Calculated properties

crystal, symmetry, system, functional, remark, ionisation energy [eV]
ordered Hg0.6Zn0.4Te (11-20), "R3m, No. 160", film thickness 4.5 Å, DFT (r2SCAN), -, 5.39
LaOAt, -, "neutral At vacancy in a sheet, 24-atom cell", optPBE-vdW, doubtful, 3.56
alpha-cristobalite GeO2, P41212, "(101) surface, 12.3 Å film", DFT (r2SCAN), -, 8.79
ordered BaSe0.5Te0.5 (11-20), "R-3m, No. 166", film thickness 19.0 Å, DFT (r2SCAN), -, 4.09
stannite copper cadmium germanium sulfide (100), -, film thickness 5.5 Å, SG4, -, 5.34
ordered In0.8Al0.2P0.8Sb0.2 (100), "I-4m2, No. 119", film thickness 8.4 Å, hybrid DFT (HSE06), -, 4.97
ordered Cd0.25Zn0.75S0.5Se0.5 (010), "Cm, No. 8", film thickness 7.9 Å, DFT (LDA), -, 6.00
CdCaBaSb2 (100), "Cmc2_1, No. 36", film thickness 7.1 Å, DFT (PBEsol), -, 3.72